| Formula | Space group | Functional | Result |
|---|---|---|---|
| Zr₂Ti₂N₃ | C2/m, monoclinic | r²SCAN | Zr 4d contribution to N(EF) in states per eV per Zr atom 0.52; Ti 3d contribution to N(EF) in states per eV per Ti atom 0.86; N 2p contribution to N(EF) in states per eV per N atom 0.12 |
| V₃PtN | C2/m, monoclinic | r²SCAN | V 3d contribution to N(EF) in states per eV per V atom 1.04; Pt 5d contribution to N(EF) in states per eV per Pt atom 0.38; N 2p contribution to N(EF) in states per eV per N atom 0.051 |
| TiAg₄Zn₅ | P4/mmm, tetragonal | r²SCAN | Ti 3d contribution to N(EF) in states per eV per Ti atom 0.89; Ag 4d contribution to N(EF) in states per eV per Ag atom 0.035; Zn 3d contribution to N(EF) in states per eV per Zn atom 0.006 |
| ScNiZnAl | F4̄3m, cubic | r²SCAN | Sc 3d contribution to N(EF) in states per eV per Sc atom 0.69; Ni 3d contribution to N(EF) in states per eV per Ni atom 0.52; Zn 3d contribution to N(EF) in states per eV per Zn atom 0.018; Al 3p contribution to N(EF) in states per eV per Al atom 0.32 |
| Rb₂HgPtBr₆ | Fm3̄m, cubic | r2SCAN+rVV10 | Hg 5d contribution to N(EF) in states per eV per Hg atom 0.002; Pt 5d contribution to N(EF) in states per eV per Pt atom 0.25; Br 4p contribution to N(EF) in states per eV per Br atom 0.049 |
| Nd5Ir3 | P4/ncc | r²SCAN | Nd 5d contribution to N(EF) in states per eV per Nd atom 0.82; Ir 5d contribution to N(EF) in states per eV per Ir atom 0.25 |
| La₃Cu₄Al₄ | I4̄3m, cubic | r²SCAN | La 5d contribution to N(EF) in states per eV per La atom 1.08; La 4f contribution to N(EF) in states per eV per La atom 0.072; Cu 3d contribution to N(EF) in states per eV per Cu atom 0.12; Al 3p contribution to N(EF) in states per eV per Al atom 0.44 |
| Ba₂SrBiO₆ | P2₁/c, monoclinic | r²SCAN | Ba 5d contribution to N(EF) in states per eV per Ba atom 0.042; Sr 4d contribution to N(EF) in states per eV per Sr atom 0.028; Bi 6s contribution to N(EF) in states per eV per Bi atom 0.001; Bi 6p contribution to N(EF) in states per eV per Bi atom 0.004; O 2p contribution to N(EF) in states per eV per O atom 0.68 |
| NiIrSn₂ | Pnnm, orthorhombic | r²SCAN | Ni 3d contribution to N(EF) in states per eV per Ni atom 0.50; Ir 5d contribution to N(EF) in states per eV per Ir atom 0.36; Sn 5s contribution to N(EF) in states per eV per Sn atom 0.048; Sn 5p contribution to N(EF) in states per eV per Sn atom 0.31 |
| Ca13Rh2 | P-1 | r²SCAN | Ca 3d contribution to N(EF) in states per eV per Ca atom 0.64; Rh 4d contribution to N(EF) in states per eV per Rh atom 0.10 |
| RuRh₃ | P4/mmm, tetragonal | r²SCAN | Ru 4d contribution to N(EF) in states per eV per Ru atom 1.01; Rh 4d contribution to N(EF) in states per eV per Rh atom 1.17 |
| ScAu₆In | C2/m, monoclinic | r²SCAN | Sc 3d contribution to N(EF) in states per eV per Sc atom 0.69; Au 5d contribution to N(EF) in states per eV per Au atom 0.076; In 5s contribution to N(EF) in states per eV per In atom 0.12; In 5p contribution to N(EF) in states per eV per In atom 0.40 |